| Crystal | Symmetry | Method | Density of states at the Fermi energy [per eV per atom] |
|---|---|---|---|
| SrLaAgZn | #216 | r²SCAN | 0.74 |
| ErNiGa | #62 | r²SCAN | 0.55 |
| Ni5Ge3 | Cmmm | r²SCAN | 0.45 |
| Nb₂PdSn | #11 | r²SCAN | 0.55 |